Calculated properties

With DFT-r2SCAN, we obtain for Ti-site W (W_Ti) in cubic Ti₃AuH₃ (space group Pm3̄n) (1 in every 12 substituted) a density of states within about 0.4 eV of the Fermi level of 0.516 states/eV per atom.